Simulation summary

- BiAsF6 in R3: vdW-DF-cx, at 0 K, by one route spontaneous polarization 24.3 μC/cm²
- TlTaO2I2 in P4/mmm, #123: r²SCAN+rVV10 E_f -1.68 eV/atom
- radium aluminum nitride (Ra3Al2N4) in Pnna, #52: DFT-PBEsol clamped-ion dielectric permittivity ε(∞) 7.05, minimum optical phonon frequency at q = 0 22 1/cm, frequency of the highest optical mode at the Γ point (LO–TO splitting included) 680 1/cm, mean wavenumber of the polar vibrational modes 48 1/cm
- AuCl in I41/amd: DFT-r2SCAN electron effective mass for density of states calculations 0.20 m_e, lightest principal electron mass 0.19 m_e, heaviest principal electron mass 0.21 m_e, vertical energy gap from the conduction band edge to the next band up 0.27 eV, hole DOS mass 0.88 m_e, effective hole mass m_h* along the direction of smallest mass 0.23 m_e